{"compound": "SrNiAgZn", "space_group": "R3m", "method": "r2SCAN", "remark": "without LO-TO splitting", "highest-frequency Γ mode without LO–TO splitting [1/cm]": 207}
{"compound": "TiPd2", "space_group": "I4/mmm", "system": "[001] axis strained by -3%, remaining dimensions unchanged", "method": "PBEsol", "density of electronic states g(E) within roughly 0.2 eV on either side of the Fermi level [states/eV per atom]": 0.680, "⟨v_F⟩ [10⁵ m/s]": 3.274, "energy difference ΔE with respect to the unstrained lattice [meV per atom]": 11.75, "longitudinal stress in uniaxial tension (+) or compression (−) [GPa]": -8.959}
{"compound": "FeAs2O", "space_group": "Pmc21", "system": "[100] axis strained by -3.6%, remaining dimensions unchanged", "method": "HSE06+D3(BJ)", "calculated band gap [eV]": 1.71}
{"compound": "RuAl2", "space_group": "Cmcm", "method": "PET-OMAD-S (machine-learned potential)", "G_VRH [GPa]": 96.39, "Hill-averaged Young's modulus [GPa]": 241.9, "total-energy difference E − E_I4/mmm [meV per atom]": 18.86, "Poisson's ratio (Voigt–Reuss–Hill average)": 0.255, "longitudinal sound speed in the polycrystalline material [km s⁻¹]": 6.825, "S-wave velocity of the polycrystalline material [km s⁻¹]": 3.914}
{"compound": "SnNI", "space_group": "P4/nmm", "method": "r2SCAN+D3(BJ)", "atomic volume [Å3/atom]": 22.8}
{"compound": "Sr3CaS4", "space_group": "Pm-3m", "method": "DD-RSH-CAM", "calculated band gap [eV]": 4.23}
{"compound": "ScCo2Sn", "space_group": "Fm-3m", "system": "P = 5 GPa", "measured": "ScCo2Sn (Fm-3m) at ambient pressure: saturation moment per atom = 0.255 μB (at 4.2 or 5 K)", "method": "PBEsol", "magnetic moment [Bohr magnetons per atom]": 0.26}
{"compound": "VRu2Si", "space_group": "P4/mmm", "method": "LDA", "bulk modulus K [GPa]": 294}